Computed values

1. RbKSeBr₃Cl₃ (R3m, rhombohedral): revPBE+D3 (remark: doubtful: it includes the strain energy of another functional's geometry) formation energy referenced to the R-3m phases of K₂SeBr₃Cl₃ and Rb₂SeBr₃Cl₃ 1.036 meV/atom